First-principles data

one manganese atom on an unsupported InSe monolayer with one selenium vacancy on the upper side / rev-vdW-DF2 on r2SCAN+rVV10 geometries (remark: not checked against measurements; a trap on the path costs more to leave; from below, a trap on the path costs more to leave; leaving the opening costs more; this method shows no barrier at that structure) / penetration barrier from below, relative to the landing site: -0.01 eV
CH₄ on anatase TiO₂(101) fluorinated to 5.2 nm⁻² terminal F plus 5.2 nm⁻² bridging F, associative (non-dissociative) adsorption at 0.86 nm⁻² / r2SCAN+rVV10 / net Bader charge of the adsorbate: 0.01 e / adsorption-induced vacuum level shift: -0.05 eV
3-atom Cu cluster on TiN(111), with a full layer of O in the places of the next N, and H on one O in three, adsorbed without reacting with the surface / RPBE (remark: the same calculation in r2SCAN+rVV10 missed its lab check; an idealized termination) / energy of the heaped or upright form less the flat-lying form: -1.27 eV
gaseous SiF3(dmp), name: (3-dimethylaminopropyl)trifluorosilane / ωB97X-D3(BJ) / zero-point vibrational energy: 4.926 eV
H-terminated Si(001)-(2×1) with one subsurface P atom directly below the reaction site, reaction H(g) + H* → H2(g) (abstraction by a radical) at a surface Si atom, A = 2.36 nm² per surface cell / r2SCAN+rVV10 / zero-point energy correction to the adsorption energy before reaction: 0.00 eV / ZPE correction to the reaction energy, separated reactants → separated products: 0.06 eV
interstitial O in amorphous In-Ga-O with an In/Ga atomic ratio of 1/2, local structure when q = 0: peroxide unit, one O bound to Ga/In at 1.95/2.18 Å, the other to In/In at 2.14/2.15 Å, EC − EF = 0, energy referred to ½O₂ / r2SCAN (remark: a learned potential made the glass; not checked against measurements, and a related check on crystals missed; one site in one model; includes a lasting rearrangement of the glass) / energy required to form the defect in charge state -2: -1.18 eV
aqueous conversion of [Cu(C10H12N2O8)(H2O)]³⁻ (distorted trigonal bipyramidal, singlet, ligand bound by 2 amine N and 2 carboxyl O) to [Cu(C10H12N2O8)]³⁻ (trigonal bipyramidal, singlet, ligand bound by 2 amine N and 3 carboxyl O), balanced by liquid water; ligand, in any protonation state: ethylenediaminetetraacetate / PBE0-D3(BJ)/SMD//B3LYP-D4 with no outer waters (remark: not checked against measurements) / Gibbs energy change under standard-state conditions at 25 °C: -4.7 kJ mol⁻¹
Ti_1 on Cu(100) / transition-state theory on PBEsol with r2SCAN+rVV10's prefactor (remark: the same calculation in r2SCAN+rVV10 missed its lab check on barriers) / hopping rate per path in the easiest direction at 25 °C: 1800 s⁻¹ / hopping rate per path in the easiest direction at 100 °C: 130000 s⁻¹ / hopping rate per path in the easiest direction at 250 °C: 1.7e+07 s⁻¹ / hopping rate per path in the easiest direction at 400 °C: 2.6e+08 s⁻¹
amorphous In-Ga-Zn oxide (In:Ga:Zn = 3:2:1), O atom (neighbours Zn at 1.96 Å (which has 4 O), In at 1.99 Å (4 O), In at 2.07 Å (5 O)), defect-free, quenched sample 2 / HSE06 ΔSCF on r2SCAN geometries (remark: not checked against measurements; a learned potential made the glass) / O 1s XPS binding energy shift vs. the mean over O atoms in the defect-free film: 0.08 eV
Si₀.₅Ge₀.₅(100)(2×1) with two H per dimer (one on each atom), etch step (*GeH)(*Si)2Si(OH) + H2O(g) → (*Si)2Si(OH)2 + *GeH2 (H2O breaking the Si-Ge dimer bond), Si site with initial bond lengths Si–O 1.66 Å, Si–Si 2.35 and 2.36 Å, Si–Ge 2.47 Å, cleavage of the 2.47 Å bond, 1.22 nm² surface cell / HSE06-D3(BJ)//r2SCAN+rVV10 (remark: its k-points omit Γ, so the gap may be too wide; one random arrangement of the alloy) / calculated electronic gap of the starting thin slab model, counting surface states: 2.01 eV / energy of the highest occupied state of the initial slab, referenced to vacuum: -5.20 eV / lowest unoccupied level of the slab relative to the vacuum level before reaction: -3.19 eV / calculated electronic band gap of the thin slab in the transition structure, with surface states included: 2.01 eV / calculated gap between the highest occupied and lowest unoccupied levels of the thin slab with adsorbed products, including surface states: 2.11 eV
the reaction Ni(CH3NC(CH3)NCH2)* → Ni* + CH3NC(CH3)NCH2* on Al/Ni-terminated NiAl(110) / rev-vdW-DF2 (remark: this method puts whole depositions too far uphill) / reaction energy with each species adsorbed separately: 0.08 eV
interstitial H in a non-crystalline In-Ga-Zn mixed oxide (In:Ga:Zn = 1:3:2 by moles of metal), structure 2, 168 atoms per cell, EF = EC, μ = ½E(H₂) / r2SCAN (remark: a learned potential made the glass; not checked against measurements) / formation energy at the most stable site in charge state +1: -0.91 eV / defect formation energy at the lowest-energy site (q = -1, only the hydride counted for q = -1): 0.67 eV